reaction AlH3(N(CH3)3)* → AlH2(N(CH3)3)* + H* on Al/Ni-terminated NiAl(110) precovered with 12.8 Al per nm², cell cross-section 0.94 nm^2; rev-vdW-DF2; Al-H distance in the transition state (breaking bond): 2.15 Å; magnitude of the transition state's imaginary frequency (rigid slab): 201 cm-1; zero-point correction to the forward barrier: -0.08 eV
isolated neutral Be–Ta diatomic system, lowest-energy state found, classical scattering from the repulsive branch, as a function of c.m. collision energy; scalar-relativistic LDA (remark: not checked against measurements); momentum-transfer cross section (at 100 eV): 2.31 Å²; momentum-transfer cross section (at 300 eV): 1.31 Å²; momentum-transfer cross section (at 1000 eV): 0.614 Å²; momentum-transfer cross section (at 3000 eV): 0.271 Å²
the gas-phase ligand exchange MoO2Br2 + Al(C2H5)3 → MoO2(C2H5)Br + Al(C2H5)2Br; ωB97M-V//ωB97X-D3(BJ) (remark: not checked against measurements); activation enthalpy at 298 K (from separated reactants, singlet path): -37.3 kJ/mol
zinc oxide (ZnO) in P6$_3$mc, cubic stacking band of 4 layers on (0001), for the two interfaces together; LDA on r2SCAN geometries; step in an electron's potential energy across the fault (going towards the cation face): -0.291 eV